{"formula": "lead metaantimonate", "sg": "P3̄1m", "xc": "DFT (PBEsol)", "remark": "doubtful", "optical birefringence (extraordinary minus ordinary)": -0.043}